First-principles data

AuGeTe4 in C2/m, monoclinic, -1.2% biaxial strain parallel to (010) | hybrid DFT (HSE06) | computed band gap 0.00 eV